crystal  space group  case  functional  D(E) averaged from about 0.4 eV below to about 0.4 eV above EF [states/eV per atom]  spin polarization P close to the Fermi level [%]  net spin magnetisation per cell [Bohr magnetons]  largest local spin magnetic moment μ_spin [Bohr magnetons]
IrMg6  #63  manganese replacing magnesium (Mn_Mg) (next to 1 Ir and 8 Mg), 1 in 36  PBEsol  0.472  -3.49  3.683  3.689